DFT results

ordered ZnSe0.8S0.2 in I-4 by r2SCAN+rVV10 → magnetic moment per atom 0.0 Bohr magnetons per atom
Bi2SiTe4 in R-3m by rev-vdW-DF2 → magnetic moment per atom 0.0 Bohr magnetons per atom